Crystal; Space group; Theory; Remark; ⟨d_NN⟩ (Mn site, 6-fold coordination) [angstrom]
LiAgMn₂O₄; P2/m; PBE; -; 2.156
LiMnS₂; C2/m; PBEsol; not the ground state; 2.344